Co3Al2Ge in #65 | PET-OMat-S (machine-learned potential) | compression modulus: 166 GPa
HfLiNi in #107 | GGA-PBEsol | compression modulus: 83 GPa
MnIr2Al3 in #123 | GGA-PBEsol | compression modulus: 205 GPa
W2IrCo in #139 | HSE12s | compression modulus: 338 GPa